Computed values

Q: What does PBEsol give for Si: the Si(001) surface with 1 Al, 2 O and 1 H added, structure 67bb99?
A: The energy change from the start is 0.23 eV.